First-principles data

compound & symmetry & system & theory & remark & result \\
\hline
ZrCoZn & P-62m, No. 189 & (10-10) slab, 11.7 Å slab & DFT-HSE06 & doubtful: it includes the strain energy of another functional's geometry & surface energy per unit area 1.87 J/m2 \\
Bi2Pt2O7 & Fd-3m, No. 227 & As at the Bi position, 1 in every 8 substituted & DD-RSH-CAM & - & theoretical largest gap near EF 2.366 eV; theoretical energy gap between occupied and unoccupied states 2.366 eV \\
Nb2O5 & P-1, No. 2 & Ni at the Nb position, 1 in every 8 substituted & DFT-HSE06 & - & theoretical energy gap between occupied and unoccupied states 0.835 eV; net spin magnetization integrated over the cell 3 Bohr magnetons; highest spin moment of any atom 1.295 Bohr magnetons \\
Sc4Mn4Pb3Si & I4mm, No. 107 & - & r2SCAN+rVV10 & - & volume per atom 20.5 Å³ per atom \\
SnTe2 & P-3m1, No. 164 & - & DFT-PBEsol & - & ΔHf -0.14 eV atom⁻¹ \\
Hf3Ge2 & P4/mbm, No. 127 & Na at the Ge position, 1 in every 12 substituted & MACE-MPA-0 (machine-learned potential) & - & ΔE_sub 4.37 eV \\
ErV17B12 & P4/m & - & DFT-r2SCAN & - & D(E) averaged from about 0.4 eV below to about 0.4 eV above EF 0.468 states/eV per atom; electron spin polarization in an energy window around EF -2.92 %; highest spin moment of any atom 2.978 Bohr magnetons \\
InAl4AsSbP3 & Cm, No. 8 & - & DFT-PBEsol & doubtful & conduction-band effective mass 0.34 m_0 \\
Lu2Au2In & P4/mbm, No. 127 & (1 0 0) slab, 11.6 Å slab & rMS-RPBEl & - & D(E) averaged from about 0.2 eV below to about 0.2 eV above EF 0.776 states/eV per atom \\
NiAl4 & I4/mmm, No. 139 & (1 1 0) slab, 7.8 Å slab & DFT (LDA) & doubtful & D(E) averaged from about 0.2 eV below to about 0.2 eV above EF 0.549 states/eV per atom \\
CuGaSn2O6 & R3 & neutral Cu-on-Ga antisite, 40-atom cell, from the pure elements & TM & doubtful: it includes the strain energy of another functional's geometry & formation enthalpy 3.09 eV \\
L21 CrCo2Ge & - & (1 1 0) slab, 4.0 Å slab & LDA+SOC & - & D(E) averaged from about 0.2 eV below to about 0.2 eV above EF 1.464 states/eV per atom; highest spin moment of any atom 1.995 Bohr magnetons; magnitude of the largest atomic orbital magnetic moment 0.007 Bohr magnetons \\
Ag4CdGe2S7 & Cc & Ni substituting for Ag (site 4 of 4), 1 in 8 & DFT-r2SCAN & - & ΔE_sub 0.27 eV \\
CsC & Pnma, No. 62 & (0 1 0) slab, 7.4 Å slab & DFT-HSE06 & doubtful: the cells may differ in a second way, such as a distortion that only some of them made, so their differences needn't come from the stated change & surface energy per unit area 0.21 J/m2 \\
CoPtNi6 & P-6m2, No. 187 & - & HISS & doubtful: the cells may be in different spin or electronic states, so their differences needn't come from the stated change & D(E) averaged from about 0.4 eV below to about 0.4 eV above EF 0.301 states/eV per atom; electron spin polarization in an energy window around EF -31.02 %; highest spin moment of any atom 2.325 Bohr magnetons \\
B2 TiRu & - & - & HSE12 & - & D(E) averaged from about 0.4 eV below to about 0.4 eV above EF 0.134 states/eV per atom \\
RuRhCoAl3 & P3m1, No. 156 & (11-20) slab, 8.3 Å slab & r2SCAN+rVV10 & - & D(E) averaged from about 0.2 eV below to about 0.2 eV above EF 0.543 states/eV per atom \\
Pb2SnSe2Te & P3m1, No. 156 & neutral Se-on-Te antisite defect, 24-atom host supercell, chemical potentials taken from the elemental phases & DFT-PBEsol & - & formation enthalpy -0.26 eV \\
NiSnSb & R-3m, No. 166 & - & r2SCAN+rVV10 & doubtful: it includes the strain energy of another functional's geometry & ΔHf -0.09 eV atom⁻¹ \\
AgGa3Al & P63mc & - & PET-MAD-S 1.6 (machine-learned potential) & - & ΔHf 0.07 eV atom⁻¹ \\
Hf3Zr3FeSe2 & P31m & - & DFT-r2SCAN & - & lattice parameter a 7.518 Å; cell length c 6.981 Å; ρ 9.941 g/cm³; nearest-neighbor distance averaged over all atoms 2.711 Å; mean nearest-neighbour (NN) distance of hafnium for a coordination number of 2 2.712 Å \\
Mo6BiSe8 & R-3, No. 148 & Br at the Se position (4-fold site), 1 in every 16 substituted & r2SCAN+SOC & doubtful: it includes the strain energy of another functional's geometry & ΔE_sub -0.05 eV \\
Pd3Bi2S2 & I213 & Sb substituting for Bi, 1 in 8 & DFT-r2SCAN & - & D(E) averaged from about 0.4 eV below to about 0.4 eV above EF 0.256 states/eV per atom \\
PtCu6Zn & P-6m2, No. 187 & Ag at the Cu position (site 1 of 2), 1 in every 18 substituted & DFT-r2SCAN & - & D(E) averaged from about 0.4 eV below to about 0.4 eV above EF 0.329 states/eV per atom \\